DFT results

Sc2NiAl4Ge2 (I4/mmm, no. 139), (0 0 1)-oriented surface, film thickness 9.3 Å | r2SCAN meta-GGA | electron work function 3.2 eV